a-Al2O3 with an OH site density of 7.2 sites/nm², reaction [C6H6N]* + MoOCl4 → Cl* + [C6H6N]MoOCl3 at a full inhibitor layer of aniline (bound by aniline + OH* → C6H6N* + H2O; 4.5 per nm²), less one molecule per cell,, 1.11 nm² cell, gas at 10 Pa / transition-state theory on HSE06-D3(BJ)//r2SCAN+rVV10 (remark: not checked against measurements; from a constrained structure, not a true saddle; its electronic state is in doubt; one patch of a glass that a learned potential made; the slab has a lower form; with estimated vibrations) / Arrhenius parameter E_a for the rate constant from the adsorbed state at 400 °C 0.67 eV / log10(k/s⁻¹) from the adsorbed state at 400 °C 8.2 / log10 of the reaction probability per surface collision at 400 °C 0.0